Simulation summary

a free-standing slab model of the anatase (I41/amd) TiO2 (100) surface containing 8 cation layers (2×1 slab, coverage of 4 NH3 per 72 Å² on each face) was studied in one-shot HSE06 on r2SCAN+rVV10 orbitals and geometries (remark: not checked against measurements; these methods wrongly put other TiO2 phases below rutile), where its energy relative to bulk rutile (P42/mnm) and isolated NH3 at 0 K equals -49.6 meV per cation and its excess energy of the underlying bulk polymorph over bulk rutile (P42/mnm) equals -90.5 meV per cation.